Calculated properties

| compound | symmetry | theory | atomic volume [Å³ per atom] |
|---|---|---|---|
| Ca2Fe(BO3)2 | C2/m | r2SCAN+U | 10.6 |
| rhombohedral Ba-Mg-Ag-Zn compound BaMg4AgZn2 | R-3m | r²SCAN | 24.3 |
| tetragonal calcium rhodium iridium germanide (CaRhIrGe2) | I-4m2 | r²SCAN | 17.9 |
| hexagonal neodymium cobalt aluminum sulfide (Nd3CoAlS7) | P6_3 | r²SCAN | 21.9 |
| HfO(SO4) | C2/c | r²SCAN | 13.5 |
| tetragonal scandium nickel phosphide (ScNi4P3) | P4/mmm | r²SCAN | 12.4 |
| monoclinic iron nickel silicide (Fe2Ni8Si) | C2/m | r²SCAN | 10.8 |
| monoclinic lanthanum platinum telluride (La6Pt3Te) | P2_1/m | r²SCAN | 32.0 |
| trigonal thallium hexafluorogermanate | P-3m1 | r²SCAN | 15.9 |
| CeP7 | P21/c | r²SCAN | 20.2 |
| monoclinic potassium lithium neptunium bromide (KLiNpBr5) | C2/c | r2SCAN+rVV10 | 34.0 |
| cubic Y4AsS3 | Pm-3m | r²SCAN | 22.0 |